DFT results

With r²SCAN, we obtain for Au6Zn2In in C2/m an absolute value of the nuclear quadrupole coupling constant of indium of 180 MHz and a highest ν_NQR(In) of 29.3 MHz.
Calculations on Zn2ScAsO6 in C2/c with r²SCAN yield a 4p-projected electron count per As site in the occupied bands of 1.1, a centroid of the occupied As 4p PDOS (E_VBM = 0) of -5.41 eV, a 2p-projected electron count per O site in the occupied bands of 5.1 and a centroid of the occupied O 2p PDOS (E_VBM = 0) of -2.53 eV.
Calculations on Tl2MnGaSe4 in I-4 with r²SCAN+rVV10 yield a distance to the convex hull of 71 meV/atom, an energy of cohesion of 3.35 eV atom⁻¹, a density of 6.62 g/cc and a ΔHf (incl. SOC) of -0.566 eV atom⁻¹.
With r²SCAN, we obtain for CaYZnAl in F-43m a reflectivity (450 nm) of 60 %, a reflectivity (550 nm) of 54 %, a reflectivity (633 nm) of 50 % and a reflectivity (650 nm) of 49 %.
With r²SCAN, we obtain for Y2Cd3Pb3 in Pmmm a density of electronic states at εF of 0.43 per eV per atom.
With r²SCAN, we obtain for ZrNbAl2 in Pnma a N_4d(EF) of Zr in states/(eV·Zr atom) of 0.60, a N_4d(EF) of Nb in states/(eV·Nb atom) of 0.72 and a N_3p(EF) of Al in states/(eV·Al atom) of 0.18.
Calculations on RbLiF3 in P21/c with r²SCAN yield a valence-band separation Ev1 − Ev2 of 0.00 eV.
Calculations on Na3PaPu3Se8 in R-3m with r²SCAN+rVV10 yield a size of the spin moment per protactinium atom with spin-orbit interaction included of 0.80 μ_B, a size of the spin moment per plutonium atom with spin-orbit interaction included of 4.67 μ_B and a total spin moment M_spin with spin–orbit coupling (SOC) of 15.50 μB per formula unit.
Calculations on MnAu6Al2 in C2/m with r²SCAN yield a dNN(Au–Al) of 2.59 angstrom and a dNN(Mn–Au) of 2.75 angstrom.
Calculations on TiSnGeO6 in P-31c with r²SCAN yield a volume per atom of 10.5 A^3/atom.
With r²SCAN, we obtain for Ti3AlO in Cmcm a C44 of 61.8 GPa, a C55 of 106 GPa and a C66 of 138 GPa.
With r²SCAN+U, we obtain for BiFeO3 in R-3 an ab-plane hole mass of 4.8 mₑ and a hole effective mass along c of 5.6 mₑ.
Calculations on ScHfAl in P6_3/mmc with r²SCAN yield an absorption cross section per unit volume of a small sphere in water from 400 to 700 nm of 16 μm²/μm³ and an absorption cross section per unit volume of a small sphere in water from 700 to 1350 nm of 5.7 μm²/μm³.
With r²SCAN+rVV10, we obtain for C12H8Cu3N14O6 in P-1 a m*h (25° off [111]) of 4.2 mₑ, a m*h (7° off [1−11]) of 11 mₑ and a m*h (17° off [1−1−1]) of 39 mₑ.
Calculations on Zr5Ni4P4 in I4/m with r²SCAN yield a ΔEf of -1.12 eV atom⁻¹.
Experimentally, CoO (rock salt, Fm-3m) has a bulk modulus of 179.27 GPa (single crystal, 300 K, isothermal, Hill average, resonance). With r²SCAN+U, we obtain for CoO in R-3m a calculated derivative of the smallest direct gap with respect to ln V of 1.41 eV, a volume dependence of the magnetic moment, ∂ln m/∂ln V of 0.12 and a bulk modulus (K) of 194 GPa.